Computed values

Task: estimate the PBE result for Li2PtOsO6 [R-3] (-2% biaxial strain in the (0001) plane).
Answer: relative change in the (0001) interplanar spacing 1.966 %

Task: estimate the PBEsol+D3 result for PbSnAs2 [R3m] (remark: doubtful: it includes the strain energy of another functional's geometry).
Answer: formation energy 0.11 eV per atom

Q: What does r2SCAN give for a 2D form of CaCl2?
A: The formation energy is -2.69 eV per atom.

Task: estimate the RPBE result for Cu2Te [I4_1/amd].
Answer: energy relative to the Fm-3m phase 42.33 meV atom⁻¹

Q: What does PBE0 give for Ag2In2SeS3 [C2]?
A: The calculated direct gap Eg,dir is 1.985 eV.

Q: What does PBEsol give for SnGe2N4 [Imma] (-1% biaxial strain in the (001) plane)?
A: The volume is 10.9 Å³/atom.

Q: What does r2SCAN give for MgZn2O3 [Cc] (remark: doubtful: it includes the strain energy of another functional's geometry)?
A: The ΔE relative to the Imm2 configuration is -0.098 meV atom⁻¹.

Q: What does r2SCAN give for alpha-Ti [P6_3/mmc]?
A: The lowest zone-centre optic mode frequency (negative when imaginary) is 147.9 cm-1.

Task: estimate the PBEsol result for SrPbHf2O6 [Amm2] (-2.4% uniaxial strain along [010], other dimensions held).
Answer: strain energy 7.452 meV atom⁻¹ and σ (uniaxial, tension positive) -6.993 GPa

When BaPbO3 (phase not stated) is measured, the Debye temperature is 166 K (oxygen-deficient, n-type).
Q: What does r2SCAN give for cubic BaPbO3 [Pm-3m]?
A: The isotropic aggregate VP is 5.114 km s⁻¹, the aggregate shear-wave velocity VS is 2.938 km s⁻¹ and the elastic Debye temperature θD is 386.5 K.

Q: What does PBE give for CdPb3TeSe3 [Cm]?
A: The density is 7.309 g/cc, the average nearest-neighbour interatomic distance is 2.883 angstrom, the cell length a is 9.179 angstrom, the lattice parameter b is 8.890 angstrom, the c-axis length is 6.117 angstrom and the angle β between the conventional lattice vectors a and c is 90.35 degrees.

Task: estimate the PBE+D3(BJ) result for ScB5N6 [R32] (on the lattice of AlB5N6).
Answer: average nearest-neighbour interatomic distance 1.477 angstrom and average distance from the Sc site to its 3 nearest neighbors 1.914 angstrom